| crystal | system | theory | remark | minimum Si–O bond length [angstrom] | longest Si–O bond [angstrom] | interatomic distance of the Si-C bond (substrate to adsorbate) [angstrom] |
|---|---|---|---|---|---|---|
| a-SiO2 with OH coverage of 4.1 nm⁻² | surface Si atom (bonded to 3 O, and to C of the adsorbate; 0.9 Å below the adsorbate-free surface's top heavy atom) beside reacted AlMe3 (split into C2H6Al (on O) and CH3 (on Si)), coverage = 0.69/nm2 | r2SCAN+rVV10 | one small patch, and a learned potential made the glass; the surface is metastable, as it has a lower form; other products may be lower | 1.61 | 1.71 | 1.82 |